First-principles data

Task: estimate the PBE with harmonic transition-state theory and trapping result for H in W (c_Hf = 20 ppm, T = 270 °C).
Answer: log10 D_eff (D_eff in m²/s) -8.530 and log10(permeability, mol/(s·m·Pa^0.5)) -18.07